Relaxed structures from a DFT study of the aqueous equilibrium [Mn(H2O)6]³⁺ + HPO4²⁻ ⇌ [Mn(H2PO4)(OH)(H2O)4]⁺ + H2O; ligand, in any protonation state: phosphate

They can include metastable forms and fragments. Learned potentials proposed many of the starting structures.

A dissolved species (11 H, 1 Mn, 9 O and 1 P atoms, charge +1, quintet), relaxed in B3LYP-D4 in a continuum of water:
22
pbc="F F F"
Mn -0.479 0.432 -0.64
O -0.231 -1.03 0.585
P 0.501 -1.028 1.938
O 2.062 -0.991 1.632
O 0.299 -2.428 2.642
O 0.053 0.052 2.863
O -2.532 -0.235 -0.899
O -0.792 1.754 -1.829
O -0.975 1.631 0.967
O 1.679 0.999 -0.307
O 0.279 -0.805 -2.132
H -0.66 2.548 0.923
H -2.924 -0.061 -1.77
H 2.217 0.941 -1.115
H 0.02 2.206 -2.115
H 0.224 -1.759 -1.954
H 2.264 -0.306 0.952
H -2.695 -1.175 -0.716
H 1.82 1.896 0.039
H -0.642 1.235 1.82
H -0.08 -0.666 -3.025
H 0.592 -3.208 2.137

A dissolved species (11 H, 1 Mn, 9 O and 1 P atoms, charge +1, quintet), relaxed in B3LYP-D4 in a continuum of water:
22
pbc="F F F"
Mn -0.271 0.331 -0.381
O 1.466 -1.746 1.947
P 0.841 -0.328 2.446
O 0.759 0.536 1.107
O -0.567 -0.667 2.877
O 1.767 0.343 3.398
O 0.288 -1.792 -0.611
O -1.374 0.075 -2.031
O -1.833 -0.172 0.748
O -0.963 2.425 -0.397
O 1.31 0.944 -1.525
H 2.433 -1.727 1.843
H 0.872 -1.986 -1.363
H 0.789 -2.054 0.192
H -1.516 0.862 -2.589
H -1.123 -0.654 -2.626
H -2.374 -0.903 0.401
H -1.481 -0.441 1.681
H -1.924 2.562 -0.4
H -0.614 2.988 -1.108
H 1.326 0.655 -2.454
H 2.189 0.751 -1.155

A dissolved species (9 H, 1 Mn, 8 O and 1 P atoms, charge +1, quintet), relaxed in B3LYP-D4 in a continuum of water:
19
pbc="F F F"
Mn 0.105 -0.157 -0.079
O -1.582 0.214 0.745
P -0.954 0.677 2.113
O 0.541 0.412 1.689
O -1.438 0.027 3.345
O -1.169 2.247 2.26
O 0.201 1.903 -0.938
O 0.04 -2.321 0.438
O -0.633 -0.715 -1.879
O 2.032 -0.39 -0.625
H -0.459 -0.126 -2.635
H -0.63 2.243 -1.307
H 0.392 -2.946 -0.217
H 2.658 -0.606 0.089
H -0.892 2.773 1.488
H -0.461 -1.625 -2.18
H 0.873 2.056 -1.622
H 2.217 -1.009 -1.354
H -0.842 -2.657 0.669

A dissolved species (9 H, 1 Mn, 8 O and 1 P atoms, charge +1, quintet), relaxed in B3LYP-D4 in a continuum of water:
19
pbc="F F F"
Mn 0.123 -0.264 -0.036
O 0.328 0.349 1.756
P -1.221 0.47 2.025
O -1.663 -0.162 0.652
O -1.751 -0.129 3.262
O -1.6 2.017 2.001
O 2.103 -0.236 -0.403
O -0.102 1.865 -0.756
O -0.374 -0.818 -1.915
O 0.318 -2.42 0.416
H 0.708 2.308 -1.059
H -0.511 -2.922 0.468
H -0.195 -0.185 -2.633
H 2.634 0.363 0.152
H -1.271 2.48 1.206
H -0.759 2.017 -1.455
H -0.068 -1.69 -2.22
H 0.913 -2.95 -0.139
H 2.388 -0.093 -1.323

A dissolved species (11 H, 1 Mn, 9 O and 1 P atoms, charge +1, quintet), relaxed in B3LYP-D4 in a continuum of water:
22
pbc="F F F"
Mn -0.498 0.386 -0.655
O -0.172 -1.034 0.601
P 0.54 -0.965 1.963
O 2.097 -0.816 1.674
O 0.433 -2.368 2.681
O 0.003 0.09 2.869
O -2.504 -0.405 -0.919
O -0.876 1.663 -1.873
O -1.074 1.586 0.924
O 1.62 1.089 -0.322
O 0.343 -0.834 -2.117
H -0.816 2.521 0.866
H -2.609 -1.349 -0.716
H 2.171 1.04 -1.122
H -0.11 2.223 -2.086
H 0.343 -1.787 -1.92
H 2.256 -0.132 0.982
H -2.898 -0.276 -1.797
H 1.701 2.004 -0.002
H -0.731 1.228 1.79
H -0.017 -0.735 -3.014
H 0.797 -3.128 2.192

A dissolved species (9 H, 1 Mn, 8 O and 1 P atoms, charge +1, quintet), relaxed in B3LYP-D4 in a continuum of water:
19
pbc="F F F"
Mn 0.131 -0.201 -0.051
O 0.346 0.395 1.748
P -1.198 0.421 2.064
O -1.648 -0.103 0.648
O -1.665 -0.321 3.249
O -1.654 1.938 2.213
O 2.112 -0.195 -0.423
O -0.003 1.866 -0.89
O -0.39 -0.83 -1.904
O 0.348 -2.36 0.44
H 0.667 2.113 -1.548
H -0.478 -2.871 0.478
H -0.251 -0.213 -2.645
H 2.642 0.455 0.073
H -1.379 2.522 1.483
H -0.857 2.106 -1.284
H -0.07 -1.702 -2.193
H 0.956 -2.885 -0.106
H 2.393 -0.134 -1.353

A dissolved species (11 H, 1 Mn, 9 O and 1 P atoms, charge +1, quintet), relaxed in B3LYP-D4 in a continuum of water:
22
pbc="F F F"
Mn -0.444 0.366 0.303
O -0.032 -0.037 -1.529
P 0.744 -1.216 -2.143
O 0.717 -1.334 -3.615
O 0.22 -2.544 -1.455
O 2.229 -0.969 -1.568
O -0.403 2.321 -0.228
O -0.787 1.007 2.219
O 1.746 0.497 0.793
O -0.593 -1.403 0.751
O -2.639 0.501 -0.046
H -1.338 0.417 2.763
H 1.999 0.076 1.631
H -3.177 -0.164 0.414
H -0.182 2.968 0.465
H -0.173 -1.615 1.602
H -0.096 -2.334 -0.522
H 0.003 1.207 2.752
H 0.155 2.533 -0.997
H -3.059 1.356 0.143
H 2.216 -0.006 0.096
H 2.893 -1.629 -1.83

A dissolved species (11 H, 1 Mn, 9 O and 1 P atoms, charge +1, quintet), relaxed in B3LYP-D4 in a continuum of water:
22
pbc="F F F"
Mn -0.315 -0.516 0.478
O -0.355 -0.676 -1.459
P 0.345 0.067 -2.599
O 0.1 -0.412 -3.974
O 1.907 0.094 -2.307
O -0.165 1.582 -2.365
O -0.829 1.431 0.266
O -0.226 -0.155 2.502
O 1.863 0.191 0.44
O 0.147 -2.254 0.636
O -2.467 -0.906 0.755
H 0.621 -0.357 2.938
H 2.039 1.068 0.822
H -2.694 -1.712 1.247
H -0.63 1.79 -0.631
H 0.222 -2.535 1.564
H 2.106 0.189 -1.342
H -0.917 -0.583 3.037
H -0.458 2.05 0.918
H -2.991 -0.194 1.157
H 2.484 -0.417 0.875
H 0.212 2.255 -2.958

A dissolved species with 12 outer waters (35 H, 1 Mn, 21 O and 1 P atoms, charge +1, quintet), relaxed in B3LYP-D4 in a continuum of water:
58
pbc="F F F"
Mn 0.116 0.287 0.3
O 0.225 -1.327 1.307
P 0.831 -1.606 2.693
O 2.368 -1.205 2.605
O 0.806 -3.153 2.938
O 0.127 -0.895 3.808
O -2.09 -0.072 0.069
O -0.19 1.827 -0.645
O 0.003 1.336 2.064
O 2.314 0.496 0.551
O 0.456 -0.89 -1.325
H -0.614 2.118 2.008
H -2.387 0.199 -0.824
H 2.833 0.216 -0.256
H 0.593 2.33 -0.972
H 0.055 -1.794 -1.214
H 2.526 -0.539 1.872
H -2.357 -1.015 0.217
H 2.589 1.437 0.734
H -0.19 0.806 2.866
H 0.216 -0.557 -2.23
H 1.028 -3.718 2.116
O -0.152 0.129 -3.735
H -0.401 -0.479 -4.448
H -0.977 0.601 -3.46
O -1.646 3.287 1.35
H -1.326 2.971 0.478
H -2.446 2.749 1.537
O -2.618 -1.234 3.33
H -1.675 -1.085 3.57
H -2.942 -0.361 3.028
O -0.632 -3.308 -0.795
H -1.371 -3.108 -0.171
H -1.024 -3.82 -1.518
O 2.322 1.299 -3.524
H 1.434 0.906 -3.707
H 2.723 1.474 -4.389
O -2.656 -2.561 0.944
H -2.637 -2.179 1.863
H -3.545 -2.928 0.824
O -2.145 1.332 -2.376
H -2.709 2.083 -2.614
H -1.433 1.691 -1.779
O 1.914 3.279 -1.704
H 1.655 4.107 -2.135
H 2.13 2.644 -2.433
O -3.456 1.235 2.036
H -3.06 0.772 1.258
H -4.41 1.26 1.865
O 1.289 -4.479 0.774
H 1.128 -5.432 0.848
H 0.596 -4.139 0.154
O 3.032 3.067 0.79
H 2.672 3.283 -0.103
H 2.474 3.558 1.413
O 3.718 -0.135 -1.635
H 3.673 -1.08 -1.845
H 3.244 0.317 -2.374
